Relaxed structures from a DFT study of these cases:
- a C dangling bond (backed by three Si) with P in place of the C near the interface of Al2O3 on 4H-SiC(0001)
- a C dangling bond (backed by three Si) near the interface of Al2O3 on 4H-SiC(0001)

They can include metastable forms and reference structures, such as a clean host or a free molecule. Learned potentials proposed many of the starting structures, and made any amorphous part.

A periodic cell (Al50C74H3O81PSi75, charge +4), relaxed in r2SCAN:
284
Lattice="11.0974 0 0 -0.4268 11.0892 0 0.2194 0.2714 24.2736" pbc="T T T"
C 8.141 0.798 0.113
C 10.305 3.03 0.188
C 7.262 3.713 0.189
C 4.27 4.432 0.17
C 6.44 6.682 0.216
C 0.479 8.217 0.168
C 8.726 8.931 0.217
C 5.57 9.636 0.175
C -0.402 11.064 0.228
C 5.142 1.507 0.31
C 3.417 7.525 0.281
C 2.589 10.483 0.271
C 2.19 2.307 0.352
C 1.318 5.213 0.351
Si 6.446 0.27 0.808
Si 8.573 2.53 0.789
Si 5.574 3.248 0.837
Si 4.703 6.188 0.765
Si 6.819 8.417 0.822
Si 0.438 1.85 0.875
Si 7.591 5.401 0.909
Si 1.712 6.998 0.866
Si 3.91 9.208 0.907
Si 0.915 9.874 0.897
Si 8.929 10.772 0.915
Si 3.477 1.065 0.989
Si 2.648 4.034 0.998
Si 9.998 7.812 1.018
Si 10.776 4.646 1.066
C 6.447 0.297 2.725
C 8.577 2.518 2.718
C 5.581 3.263 2.746
C 4.714 6.22 2.703
C 6.891 8.441 2.717
C 3.455 1.051 2.828
C 0.467 1.773 2.757
C 2.6 4.008 2.841
C 7.706 5.464 2.781
C 1.737 6.958 2.771
C 9.875 7.705 2.844
C 3.876 9.203 2.779
C 0.9 9.916 2.775
C 8.998 10.663 2.764
C 10.708 4.722 2.883
Si 1.748 0.546 3.424
Si 9.844 1.312 3.406
Si 6.869 2.027 3.369
Si 3.9 2.778 3.442
Si 8.976 4.228 3.425
Si 5.992 4.986 3.395
Si 3.031 5.746 3.418
Si 8.144 7.195 3.397
Si 5.161 7.937 3.365
Si 2.178 8.679 3.416
Si 10.291 9.44 3.432
Si 7.281 10.163 3.394
Si 4.326 10.906 3.421
Si 0.904 3.494 3.465
Si 0.055 6.464 3.459
C 1.742 0.55 5.306
C 9.853 1.3 5.295
C 6.865 2.028 5.274
C 3.886 2.772 5.319
C 0.897 3.497 5.334
C 8.989 4.242 5.31
C 6.002 4.992 5.288
C 3.027 5.734 5.308
C 0.042 6.464 5.33
C 8.144 7.206 5.287
C 5.161 7.942 5.27
C 2.173 8.68 5.303
C 10.283 9.438 5.307
C 7.293 10.159 5.282
C 4.311 10.903 5.302
Si 6.44 0.305 5.919
Si 3.453 1.045 5.932
Si 0.464 1.778 5.946
Si 8.559 2.524 5.932
Si 5.594 3.267 5.926
Si 2.605 4.006 5.945
Si 10.701 4.737 5.945
Si 7.71 5.484 5.923
Si 4.732 6.225 5.928
Si 1.748 6.959 5.948
Si 9.849 7.706 5.927
Si 6.862 8.436 5.917
Si 3.882 9.175 5.925
Si 0.895 9.915 5.937
Si 8.995 10.664 5.926
C 6.437 0.296 7.8
C 3.453 1.042 7.81
C 0.47 1.774 7.823
C 8.56 2.521 7.818
C 5.599 3.269 7.81
C 2.604 4 7.826
C 10.705 4.733 7.825
C 7.722 5.487 7.804
C 4.736 6.221 7.814
C 1.748 6.946 7.828
C 9.853 7.707 7.801
C 6.862 8.435 7.803
C 3.879 9.171 7.815
C 0.899 9.903 7.816
C 8.997 10.662 7.806
Si 5.16 1.545 8.438
Si 8.562 8.94 8.448
Si 10.71 11.138 8.449
Si 8.125 0.796 8.452
Si 2.178 2.278 8.462
Si 10.267 3.006 8.451
Si 7.292 3.783 8.472
Si 4.309 4.499 8.458
Si 1.313 5.227 8.472
Si 9.421 5.994 8.451
Si 6.437 6.715 8.462
Si 3.448 7.452 8.466
Si 0.459 8.182 8.459
Si 5.579 9.667 8.463
Si 2.597 10.415 8.462
C 8.11 0.784 10.338
C 5.168 1.548 10.3
C 10.264 2.982 10.325
C 4.314 4.484 10.345
C 9.44 6.005 10.315
C 6.449 6.706 10.339
C 0.474 8.16 10.342
C 8.563 8.942 10.318
C 10.725 11.116 10.325
C 2.194 2.274 10.36
C 7.304 3.802 10.379
C 1.316 5.2 10.368
C 3.446 7.436 10.355
C 5.576 9.652 10.355
C 2.604 10.416 10.355
Si 0.479 1.754 10.929
Si 8.551 2.501 10.928
Si 9.001 10.653 10.937
Si 6.409 0.281 11.002
Si 3.488 1.048 10.981
Si 5.613 3.255 10.966
Si 2.618 3.99 10.979
Si 10.685 4.715 10.961
Si 4.759 6.206 10.977
Si 1.747 6.907 10.991
Si 9.86 7.712 10.986
Si 6.877 8.416 11.017
Si 3.879 9.148 10.983
Si 0.91 9.867 10.974
Si 7.781 5.536 11.062
H 0.511 1.715 12.399
O 10.541 4.685 12.535
H 4.737 6.191 12.463
O 6.175 0.328 12.614
O 3.623 1.126 12.642
O 8.423 2.459 12.572
O 5.579 3.178 12.62
O 2.751 4.003 12.644
O 1.824 6.865 12.638
O 9.741 7.9 12.62
O 6.895 8.299 12.606
O 3.766 9.244 12.618
O 0.891 9.664 12.602
O 9.069 10.746 12.558
O 7.971 5.736 12.672
Al 4.255 10.812 13.504
Al 3.942 2.854 13.624
Al 8.103 7.447 13.581
Al 9.358 4.097 13.705
Al 1.995 8.471 13.709
Al 10.19 9.431 13.723
Al 9.58 1.042 13.787
Al 6.891 2.377 13.783
Al 2.559 5.422 13.96
O 10.344 2.623 14.136
O 10.535 11.133 14.39
O 7.965 1.037 14.604
O 5.135 1.918 14.645
O 7.735 3.78 14.598
O 8.692 8.934 14.61
O 2.714 10.157 14.595
O 3.926 4.381 14.738
O 2.881 7.089 14.73
O 2.098 1.765 14.82
O 0.46 8.707 14.774
Al 1.146 11.133 14.873
O 1.255 4.58 14.959
Al 0.724 2.839 15.061
O 9.755 5.241 15.063
O 5.168 10.432 15.126
O 7.619 6.836 15.242
Al 7.922 5.149 15.741
Al 6.687 11.175 15.765
Al 0.13 5.517 15.985
Al 3.836 9.614 16.067
Al 8.146 8.396 16.215
Al 4.754 1.391 16.274
Al 4.452 4.408 16.42
Al 2.854 7.167 16.493
O 10.992 2.389 16.631
Al 0.394 8.613 16.593
O 0.625 10.723 16.598
O 6.245 4.395 16.748
O 0.994 6.888 16.656
O 4.537 8.011 16.815
O 2.314 8.891 16.836
O 6.415 1.377 16.899
O 7.375 10.024 16.89
O 3.487 11.124 17.025
O 4.063 2.789 17.146
O 9.717 8.476 17.12
O 8.871 5.051 17.327
O 3.268 5.538 17.26
Al 0.263 0.956 17.579
O 0.338 4.706 17.63
Al 6.876 2.956 17.671
Al 10.045 3.567 17.742
O 7.303 7.46 17.705
Al 1.937 10.451 17.847
O 8.549 2.6 18.067
Al 5.639 7.787 18.18
Al 8.641 6.478 18.344
O 1.863 1.1 18.418
Al 1.878 5.176 18.382
Al 3.283 2.14 18.585
O 0.579 9.092 18.61
O 9.705 11.21 18.572
Al 7.099 10.336 18.651
Al 9.891 9.078 18.904
O 5.546 9.482 18.895
O 10.64 2.611 19.237
O 2.375 3.569 19.217
O 6.185 3.459 19.342
O 2.72 9.965 19.328
Al 9.165 1.459 19.387
O 9.817 7.26 19.399
O 4.596 1.194 19.488
O 5.358 6.466 19.485
O 7.369 0.819 19.563
O 1.715 6.446 19.644
O 8.188 9.331 19.561
Al 4.31 10.481 19.657
O 8.116 5.552 19.768
Al 1.783 8.419 19.802
Al 6.468 5.119 19.912
Al 1.01 2.846 20.126
Al 5.953 2.036 20.416
O 3.34 8.107 20.657
Al 9.436 6.297 20.891
Al 4.439 6.885 21.008
O 10.177 9.638 21.016
O 1.495 1.363 21.107
O 9.631 1.125 21.197
O 0.69 4.197 21.197
Al 8.458 9.196 21.316
Al 1.553 5.809 21.372
O 4.484 10.343 21.441
Al 10.74 11.307 21.422
O 1.355 9.179 21.488
O 4.443 2.57 21.602
O 3.447 5.473 21.582
O -0.022 6.84 21.677
O 8.306 7.439 21.717
O 7.202 2.324 21.791
O 6.438 5.157 21.772
O 5.724 7.881 21.84
O 9.226 4.641 21.926
Al 3.013 9.337 22.022
O 7.251 10.352 21.966
Al 3.038 1.449 22.093
Al 8.255 0.935 22.343
Al 0.002 8.514 22.438
Al 7.644 3.95 22.471
Al 6.892 6.792 22.543
Al 5.727 9.593 22.468
Al 3.953 4.075 22.591
Al 10.817 4.309 22.717
O 2.715 10.976 23.052
O 2.622 2.799 23.182
O 1.296 5.25 23.216
O 3.523 8.091 23.152
O 9.305 9.181 23.181
O 10.882 11.24 23.158
H 5.341 1.772 23.489
P 9.674 6.258 24.245

A periodic cell (Al50C74H3O81PSi75, charge +1, net moment 1 μB), relaxed in r2SCAN:
284
Lattice="11.0974 0 0 -0.4268 11.0892 0 0.2194 0.2714 24.2736" pbc="T T T"
C 8.16 0.791 0.113
C 10.328 3.033 0.209
C 7.27 3.697 0.191
C 4.272 4.427 0.173
C 6.425 6.654 0.217
C 0.463 8.24 0.194
C 8.65 8.937 0.244
C 5.571 9.62 0.175
C 0.045 0.069 0.275
C 5.156 1.499 0.312
C 3.408 7.522 0.286
C 2.588 10.484 0.281
C 2.206 2.328 0.372
C 1.318 5.226 0.365
Si 6.473 0.253 0.8
Si 8.595 2.505 0.785
Si 5.584 3.239 0.839
Si 4.704 6.183 0.771
Si 6.87 8.39 0.792
Si 0.461 1.814 0.881
Si 7.593 5.387 0.904
Si 1.697 7.016 0.879
Si 3.918 9.207 0.911
Si 0.895 9.906 0.889
Si 8.981 10.694 0.854
Si 3.488 1.065 0.99
Si 2.653 4.037 1.01
Si 9.951 7.818 0.994
Si 10.778 4.633 1.078
C 6.458 0.289 2.722
C 8.588 2.513 2.718
C 5.589 3.258 2.748
C 4.717 6.217 2.709
C 6.892 8.431 2.71
C 3.463 1.051 2.831
C 0.483 1.79 2.777
C 7.711 5.458 2.78
C 1.739 6.962 2.78
C 9.873 7.703 2.835
C 3.88 9.199 2.782
C 0.906 9.922 2.777
C 9.011 10.662 2.752
C 2.608 4.014 2.852
C 10.716 4.726 2.893
Si 1.751 0.55 3.429
Si 9.859 1.296 3.396
Si 6.883 2.018 3.367
Si 3.906 2.778 3.445
Si 8.984 4.222 3.426
Si 5.998 4.984 3.397
Si 3.035 5.75 3.427
Si 8.146 7.195 3.395
Si 5.174 7.939 3.365
Si 2.18 8.686 3.419
Si 10.291 9.441 3.426
Si 7.305 10.154 3.378
Si 4.338 10.903 3.421
Si 0.909 3.493 3.476
Si 0.052 6.47 3.459
C 1.751 0.549 5.312
C 9.861 1.296 5.294
C 6.873 2.024 5.274
C 3.893 2.771 5.323
C 0.905 3.5 5.343
C 8.996 4.24 5.311
C 6.008 4.99 5.29
C 3.033 5.735 5.314
C 0.047 6.465 5.332
C 8.149 7.203 5.289
C 5.167 7.941 5.272
C 2.179 8.681 5.307
C 10.29 9.434 5.307
C 7.301 10.155 5.277
C 4.319 10.901 5.303
Si 6.452 0.299 5.92
Si 3.461 1.042 5.936
Si 0.47 1.776 5.948
Si 8.57 2.518 5.931
Si 5.604 3.264 5.928
Si 10.708 4.736 5.949
Si 7.718 5.481 5.926
Si 4.74 6.225 5.934
Si 9.855 7.704 5.931
Si 6.87 8.435 5.92
Si 3.89 9.173 5.93
Si 0.901 9.913 5.941
Si 9.002 10.66 5.924
Si 2.613 4.006 5.951
Si 1.753 6.96 5.952
C 6.443 0.295 7.801
C 3.461 1.042 7.814
C 0.476 1.774 7.825
C 8.568 2.518 7.816
C 5.607 3.268 7.811
C 2.612 4 7.83
C 10.712 4.734 7.827
C 7.73 5.486 7.806
C 4.743 6.222 7.818
C 1.754 6.949 7.831
C 9.859 7.705 7.804
C 6.867 8.434 7.806
C 3.885 9.173 7.82
C 0.904 9.903 7.819
C 9.002 10.659 7.805
Si 8.135 0.79 8.447
Si 5.172 1.539 8.435
Si 10.278 3.001 8.446
Si 8.571 8.933 8.445
Si 10.717 11.132 8.445
Si 2.187 2.275 8.458
Si 7.307 3.778 8.464
Si 4.323 4.496 8.453
Si 1.324 5.223 8.468
Si 9.433 5.987 8.451
Si 6.453 6.709 8.463
Si 3.459 7.449 8.464
Si 0.467 8.177 8.459
Si 5.592 9.662 8.465
Si 2.606 10.412 8.461
C 8.115 0.783 10.338
C 5.172 1.551 10.302
C 10.267 2.986 10.324
C 4.323 4.488 10.344
C 9.45 6.002 10.319
C 6.46 6.703 10.346
C 0.477 8.162 10.348
C 8.567 8.939 10.32
C 10.723 11.117 10.325
C 2.194 2.279 10.363
C 7.315 3.798 10.376
C 1.323 5.204 10.368
C 3.451 7.442 10.358
C 5.581 9.655 10.366
C 2.605 10.422 10.361
Si 0.471 1.761 10.915
Si 8.55 2.503 10.909
Si 5.616 3.265 10.938
Si 8.993 10.656 10.919
Si 6.402 0.293 10.987
Si 3.485 1.062 10.968
Si 2.619 4.001 10.959
Si 10.686 4.726 10.951
Si 7.781 5.54 11.044
Si 4.759 6.218 10.96
Si 1.746 6.918 10.975
Si 9.853 7.721 10.969
Si 6.87 8.423 11.005
Si 3.875 9.162 10.968
Si 0.903 9.88 10.96
H 0.501 1.716 12.389
O 10.576 4.671 12.532
H 4.729 6.193 12.45
O 6.178 0.347 12.615
O 3.626 1.148 12.642
O 8.428 2.448 12.566
O 5.598 3.192 12.606
O 2.764 4.014 12.636
O 1.824 6.87 12.635
O 9.741 7.899 12.619
O 6.903 8.29 12.602
O 3.757 9.253 12.616
O 0.884 9.682 12.601
O 9.066 10.74 12.55
O 7.996 5.707 12.671
Al 4.249 10.825 13.485
Al 3.993 2.894 13.579
Al 8.109 7.435 13.565
Al 9.35 4.115 13.668
Al 1.996 8.483 13.687
Al 10.168 9.439 13.699
Al 9.565 1.053 13.761
Al 6.898 2.366 13.762
Al 2.547 5.427 13.938
O 10.323 2.63 14.141
O 10.495 11.132 14.402
O 7.958 1.034 14.608
O 5.131 1.942 14.643
O 7.731 3.775 14.594
O 8.691 8.923 14.615
O 2.708 10.151 14.596
O 3.927 4.394 14.732
O 2.872 7.09 14.728
O 0.459 8.741 14.771
O 2.048 1.715 14.866
Al 1.108 11.089 14.867
O 1.256 4.568 14.96
O 9.753 5.248 15.045
Al 0.704 2.822 15.06
O 5.156 10.447 15.126
O 7.612 6.831 15.237
Al 7.93 5.146 15.726
Al 6.678 11.182 15.774
Al 0.124 5.508 15.976
Al 3.823 9.616 16.059
Al 8.14 8.394 16.216
Al 4.732 1.392 16.26
Al 4.437 4.404 16.418
Al 2.837 7.168 16.487
O 10.963 2.393 16.638
O 0.973 6.894 16.637
Al 0.372 8.621 16.595
O 0.591 10.686 16.604
O 6.228 4.391 16.756
O 4.528 8.008 16.814
O 2.307 8.888 16.84
O 6.394 1.383 16.895
O 7.364 10.022 16.896
O 3.474 11.121 17.019
O 4.042 2.787 17.144
O 9.7 8.466 17.142
O 8.877 5.064 17.312
O 3.252 5.539 17.261
Al 0.238 0.943 17.559
O 0.333 4.71 17.628
Al 6.851 2.953 17.682
O 7.29 7.458 17.704
Al 10.032 3.573 17.751
Al 1.923 10.445 17.847
O 8.528 2.619 18.077
Al 5.627 7.785 18.186
Al 8.638 6.485 18.343
O 1.846 1.094 18.377
Al 1.868 5.176 18.394
O 9.664 11.229 18.548
Al 3.26 2.13 18.586
O 0.574 9.079 18.615
Al 7.113 10.32 18.674
O 5.54 9.481 18.888
Al 9.892 9.074 18.959
O 2.356 3.567 19.211
O 10.618 2.636 19.25
O 6.159 3.456 19.349
O 2.703 9.978 19.335
Al 9.149 1.467 19.397
O 9.819 7.241 19.408
O 4.585 1.189 19.476
O 5.35 6.463 19.491
O 7.358 0.815 19.553
O 8.184 9.311 19.599
O 8.109 5.534 19.745
O 1.706 6.444 19.655
Al 4.304 10.474 19.661
Al 1.773 8.422 19.824
Al 6.461 5.116 19.921
Al 0.989 2.866 20.141
Al 5.92 2.037 20.434
O 3.351 8.115 20.639
Al 9.424 6.28 20.902
O 1.51 1.375 21.046
Al 4.433 6.887 21.026
O 10.197 9.681 20.963
O 9.613 1.139 21.199
O 0.679 4.21 21.215
Al 1.536 5.821 21.399
Al 8.498 9.189 21.387
O 4.497 10.328 21.431
Al 11.158 0.252 21.475
O 1.356 9.132 21.513
O 4.42 2.56 21.599
O 3.441 5.469 21.582
O -0.04 6.843 21.69
O 8.276 7.405 21.692
O 7.184 2.316 21.788
O 6.432 5.144 21.77
O 9.217 4.615 21.905
O 5.718 7.873 21.85
Al 3.015 9.334 22.037
O 7.252 10.353 21.964
Al 2.99 1.444 22.112
Al 8.251 0.933 22.364
Al 7.64 3.937 22.48
Al -0.02 8.525 22.494
Al 5.736 9.592 22.476
Al 3.938 4.067 22.602
Al 6.884 6.78 22.555
Al 10.8 4.326 22.75
O 2.756 10.969 23.045
O 0.383 0.343 23.142
O 3.512 8.066 23.147
O 9.345 9.175 23.123
O 2.616 2.808 23.186
O 1.305 5.262 23.227
H 5.345 1.765 23.492
P 9.68 6.243 24.25

A periodic cell (Al50C74H3O81PSi75), relaxed in HSE06:
284
Lattice="11.0974 0 0 -0.4268 11.0892 0 0.2194 0.2714 24.2736" pbc="T T T"
C 8.164 0.8 0.122
C 10.333 3.044 0.222
C 7.274 3.703 0.202
C 4.278 4.428 0.185
C 6.427 6.659 0.23
C 0.469 8.244 0.203
C 8.655 8.947 0.247
C 5.577 9.622 0.187
C 0.056 0.076 0.29
C 5.159 1.502 0.325
C 3.412 7.522 0.295
C 2.595 10.486 0.281
C 2.212 2.33 0.381
C 1.327 5.231 0.371
Si 6.476 0.259 0.808
Si 8.601 2.515 0.791
Si 5.584 3.244 0.849
Si 4.702 6.191 0.778
Si 6.878 8.398 0.8
Si 0.46 1.817 0.883
Si 7.595 5.395 0.911
Si 1.697 7.018 0.882
Si 3.915 9.211 0.915
Si 0.893 9.916 0.892
Si 8.989 10.7 0.855
Si 3.485 1.068 0.997
Si 2.647 4.043 1.013
Si 9.951 7.831 0.997
Si 10.784 4.645 1.082
C 6.464 0.293 2.729
C 8.594 2.518 2.724
C 4.723 6.22 2.716
C 6.897 8.435 2.716
C 3.468 1.054 2.84
C 0.488 1.796 2.783
C 5.595 3.263 2.756
C 7.717 5.463 2.786
C 1.744 6.968 2.784
C 9.878 7.708 2.839
C 3.885 9.204 2.788
C 0.913 9.925 2.784
C 9.017 10.667 2.756
C 2.614 4.019 2.859
C 10.721 4.733 2.899
Si 1.753 0.555 3.429
Si 9.865 1.301 3.396
Si 6.887 2.024 3.368
Si 3.908 2.784 3.446
Si 8.989 4.228 3.426
Si 6.002 4.99 3.398
Si 3.038 5.755 3.425
Si 8.151 7.201 3.396
Si 5.177 7.944 3.364
Si 2.183 8.691 3.42
Si 10.297 9.448 3.425
Si 7.31 10.16 3.379
Si 4.341 10.908 3.421
Si 0.913 3.498 3.476
Si 0.058 6.477 3.459
C 1.757 0.554 5.314
C 9.867 1.3 5.295
C 6.879 2.028 5.275
C 3.899 2.776 5.325
C 0.91 3.505 5.345
C 9.002 4.244 5.313
C 6.014 4.994 5.291
C 3.039 5.74 5.315
C 0.052 6.471 5.334
C 8.155 7.207 5.289
C 5.173 7.946 5.272
C 2.185 8.686 5.31
C 10.296 9.439 5.308
C 7.307 10.16 5.278
C 4.325 10.905 5.305
Si 6.458 0.303 5.915
Si 3.468 1.046 5.931
Si 0.477 1.78 5.943
Si 8.576 2.521 5.926
Si 5.611 3.268 5.924
Si 2.619 4.01 5.946
Si 10.716 4.741 5.944
Si 7.725 5.485 5.921
Si 4.746 6.229 5.928
Si 1.76 6.963 5.948
Si 9.862 7.708 5.926
Si 6.876 8.439 5.914
Si 3.897 9.177 5.925
Si 0.908 9.917 5.936
Si 9.008 10.665 5.92
C 6.448 0.3 7.798
C 3.466 1.047 7.811
C 0.482 1.778 7.823
C 8.573 2.523 7.813
C 5.614 3.273 7.808
C 2.618 4.006 7.827
C 10.717 4.739 7.825
C 7.736 5.491 7.802
C 4.749 6.228 7.814
C 1.759 6.953 7.829
C 9.864 7.711 7.801
C 6.872 8.44 7.801
C 3.891 9.178 7.817
C 0.91 9.908 7.817
C 9.007 10.664 7.803
Si 8.141 0.794 8.439
Si 5.179 1.544 8.425
Si 10.284 3.005 8.436
Si 4.33 4.5 8.442
Si 9.44 5.991 8.442
Si 8.577 8.936 8.435
Si 10.724 11.135 8.436
Si 2.194 2.279 8.45
Si 7.315 3.782 8.456
Si 1.33 5.227 8.462
Si 6.46 6.714 8.451
Si 3.465 7.454 8.455
Si 0.474 8.181 8.45
Si 5.598 9.666 8.456
Si 2.612 10.417 8.454
C 8.118 0.787 10.333
C 5.178 1.557 10.294
C 10.271 2.99 10.312
C 4.331 4.493 10.335
C 9.457 6.007 10.311
C 6.465 6.71 10.332
C 3.455 7.448 10.349
C 0.482 8.167 10.341
C 8.572 8.943 10.31
C 10.728 11.12 10.316
C 2.199 2.285 10.357
C 7.325 3.804 10.369
C 1.327 5.208 10.366
C 5.586 9.66 10.359
C 2.61 10.429 10.356
Si 0.474 1.766 10.898
Si 8.556 2.508 10.896
Si 5.625 3.271 10.919
Si 2.628 4.008 10.947
Si 10.685 4.729 10.939
Si 4.765 6.226 10.941
Si 0.907 9.884 10.949
Si 8.998 10.661 10.902
Si 6.403 0.299 10.976
Si 3.491 1.071 10.958
Si 7.785 5.552 11.03
Si 1.752 6.925 10.964
Si 9.856 7.729 10.955
Si 6.874 8.427 10.991
Si 3.878 9.171 10.953
H 0.497 1.72 12.373
H 4.739 6.201 12.431
O 10.565 4.656 12.519
O 9.073 10.739 12.535
O 6.176 0.352 12.604
O 3.637 1.163 12.634
O 8.44 2.447 12.558
O 5.617 3.195 12.591
O 2.787 4.022 12.626
O 1.832 6.879 12.625
O 9.745 7.904 12.606
O 6.909 8.295 12.587
O 3.76 9.263 12.602
O 0.887 9.683 12.591
O 7.989 5.727 12.654
Al 8.109 7.431 13.545
Al 4.247 10.83 13.47
Al 4.031 2.909 13.551
Al 6.908 2.362 13.748
Al 9.367 4.079 13.662
Al 2.004 8.484 13.67
Al 10.162 9.434 13.681
Al 9.563 1.036 13.751
Al 2.553 5.412 13.935
O 10.332 2.603 14.138
O 10.474 11.111 14.406
O 7.955 1.028 14.597
O 5.141 1.955 14.636
O 7.743 3.772 14.579
O 8.695 8.909 14.606
O 2.714 10.133 14.588
O 3.934 4.387 14.729
O 2.872 7.075 14.72
O 0.472 8.772 14.765
O 2.02 1.658 14.889
Al 1.086 11.034 14.873
O 1.266 4.537 14.956
O 9.773 5.207 15.046
Al 0.706 2.786 15.067
O 5.144 10.467 15.128
O 7.64 6.819 15.229
Al 7.97 5.138 15.711
Al 6.675 11.186 15.773
Al 0.141 5.478 15.976
Al 3.814 9.613 16.054
Al 4.73 1.377 16.245
Al 8.15 8.387 16.21
Al 4.436 4.382 16.417
Al 2.832 7.157 16.478
O 10.96 2.385 16.647
O 0.965 6.887 16.608
Al 0.371 8.616 16.592
O 0.577 10.662 16.618
O 6.22 4.367 16.759
O 4.521 8.007 16.816
O 2.3 8.876 16.832
O 6.392 1.382 16.89
O 7.363 10.019 16.886
O 3.467 11.113 17.015
O 4.033 2.767 17.141
O 9.703 8.461 17.144
O 8.889 5.068 17.309
O 3.247 5.527 17.256
Al 0.237 0.933 17.565
O 0.346 4.7 17.63
Al 6.847 2.945 17.695
O 7.287 7.457 17.694
Al 10.038 3.567 17.76
Al 1.919 10.426 17.851
O 8.528 2.628 18.088
Al 5.626 7.787 18.188
Al 8.631 6.483 18.345
O 1.845 1.07 18.38
Al 1.879 5.156 18.407
O 9.654 11.232 18.542
Al 3.257 2.104 18.585
O 0.579 9.061 18.626
Al 7.125 10.317 18.671
O 5.548 9.481 18.885
Al 9.896 9.06 18.971
O 2.354 3.544 19.212
O 10.622 2.631 19.256
O 2.716 9.953 19.326
Al 9.148 1.462 19.403
O 6.154 3.458 19.361
O 9.813 7.234 19.407
O 7.366 0.812 19.541
O 4.587 1.18 19.483
O 5.351 6.467 19.5
O 8.192 9.31 19.602
O 8.106 5.534 19.743
O 1.714 6.427 19.663
Al 4.309 10.462 19.671
Al 1.774 8.414 19.844
Al 6.461 5.12 19.936
Al 0.986 2.862 20.159
Al 5.903 2.048 20.453
O 3.347 8.103 20.657
Al 9.422 6.284 20.911
Al 4.437 6.885 21.049
O 10.199 9.685 20.967
O 1.51 1.374 21.057
O 9.608 1.134 21.203
O 0.679 4.208 21.228
Al 1.536 5.814 21.415
Al 8.504 9.194 21.4
O 4.497 10.312 21.436
Al 11.152 0.253 21.502
O 1.358 9.127 21.523
O 4.411 2.553 21.608
O 3.446 5.462 21.593
O -0.039 6.846 21.686
O 8.274 7.41 21.689
O 7.184 2.319 21.789
O 6.441 5.148 21.776
O 9.218 4.624 21.908
O 5.726 7.868 21.858
O 7.248 10.354 21.968
Al 2.979 1.442 22.137
Al 3.015 9.328 22.058
Al 8.248 0.934 22.377
Al 7.646 3.941 22.494
Al -0.019 8.522 22.517
Al 5.735 9.584 22.493
Al 3.936 4.063 22.625
Al 6.895 6.781 22.571
Al 10.799 4.348 22.77
O 9.343 9.171 23.132
O 2.768 10.968 23.058
O 0.392 0.34 23.153
O 2.624 2.806 23.205
O 1.302 5.273 23.236
O 3.536 8.075 23.163
H 5.348 1.772 23.505
P 9.684 6.251 24.257
